DFT results

Calculations on Bi₂Sn₂Pt₃ (P6₃/mmc, #194) with r2SCAN yield a density of 12.02 g/cm³, an energy above competing phases of 58 meV/atom, a cohesive energy of 4.43 eV/atom and a states at Fermi level of 0.42 per eV per atom.
Calculations on Th2PaTc2 (R-3) with r2SCAN yield a density of 12.42 g/cm³, an energy above competing phases of 75 meV/atom, a cohesive energy of 6.34 eV/atom and a states at Fermi level of 1.05 per eV per atom.
Calculations on RuCrBa₂O₆ (P6̄m2, #187) with r2SCAN yield a density of 6.51 g/cm³, an energy above competing phases of 15 meV/atom and a cohesive energy of 5.49 eV/atom.
Calculations on NaHF₂ (I4̄m2, #119) (NSP calculation) with PBE yield a density of 1.53 g/cm³ and a cohesive energy of 3.61 eV/atom. When NaHF2 (R-3m) is measured, the density is 2.14 g/cm³.